DFT results

Q: What does r²SCAN+rVV10 give for BeThO3 (#4)?
A: The static dielectric constant is 18.0.

Q: What does r²SCAN give for rubidium cadmium fluoride (#140)?
A: The static dielectric constant is 9.3.

Task: estimate the r²SCAN+rVV10 result for MgGaAlSe4 (I-4).
Answer: static dielectric constant 8.1

Q: What does r²SCAN+rVV10 give for Li2SnF6 (P-31m)?
A: The static dielectric constant is 6.5.

Q: What does r²SCAN give for NaSbSe2 (#166)?
A: The static dielectric constant is 120.6.

Task: estimate the r²SCAN result for β-lithium orthotantalate.
Answer: static dielectric constant 17.3

Q: What does r²SCAN give for lithium borohydride (#19)?
A: The static dielectric constant is 6.2.

Task: estimate the r²SCAN+rVV10 result for GaTeI (P21/c).
Answer: static dielectric constant 9.3

Task: estimate the r²SCAN result for SrZn2N2 (#164).
Answer: static dielectric constant 20.6

Q: What does r²SCAN+rVV10 give for cubic cesium tin bromide?
A: The static dielectric constant is 61.0.

Q: What does HSE06 give for Sc(CN2)F (Amm2)?
A: The static dielectric constant is 13.9.

Task: estimate the r²SCAN result for LiSnP (#166).
Answer: static dielectric constant 27.6

Task: estimate the r²SCAN+rVV10 result for Pb2SeBr2 (#62).
Answer: static dielectric constant 39.5

Q: What does HSE06 give for sodium hydroxide (#57)?
A: The static dielectric constant is 10.5.

Q: What does r²SCAN give for GeSi2O6 (#5)?
A: The static dielectric constant is 4.9.

Q: What does r²SCAN+rVV10 give for calcium fluorosilicate (#148)?
A: The static dielectric constant is 4.9.

Task: estimate the r²SCAN result for TlCa2AsTe4 (#8).
Answer: static dielectric constant 37.0

Q: What does r²SCAN give for sodium thioantimonate (#217)?
A: The static dielectric constant is 14.6.

Task: estimate the r²SCAN result for KLiZnSe2 (I-4m2).
Answer: static dielectric constant 10.4

Q: What does r²SCAN give for RbB2F7 (#1)?
A: The static dielectric constant is 4.5.

Task: estimate the r²SCAN+rVV10 result for K2SiSb2 (#72).
Answer: static dielectric constant 10.6

Q: What does r²SCAN give for HoCuSnCl6 (#143)?
A: The static dielectric constant is 9.7.

Q: What does r²SCAN give for Cs2PtF6 (P-3m1)?
A: The static dielectric constant is 5.7.

Task: estimate the r²SCAN result for palladium thiophosphate (#164).
Answer: static dielectric constant 6.7

Task: estimate the r²SCAN+rVV10 result for Li2SiS3 (#36).
Answer: static dielectric constant 6.6

Q: What does r²SCAN+rVV10 give for K2NiF4-type rubidium tetrafluorozincate (#139)?
A: The static dielectric constant is 6.2.

Q: What does r²SCAN+rVV10 give for Tl2SeI2Br4 (I4/m)?
A: The static dielectric constant is 17.8.

Q: What does r²SCAN give for cadmium selenocyanate (#12)?
A: The static dielectric constant is 9.6.

Task: estimate the r²SCAN+rVV10 result for ScC2O3 (#2).
Answer: static dielectric constant 8.7

Task: estimate the r²SCAN result for Li2CdF4 (#65).
Answer: static dielectric constant 6.9

Task: estimate the HSE06 result for boron nitride (#160).
Answer: static dielectric constant 4.2
When BN (phase not stated) is measured, the static permittivity is 4.1 (ceramic, at 1 MHz).

Q: What does r²SCAN give for potassium pentafluorodistannate(II) (#143)?
A: The static dielectric constant is 23.9.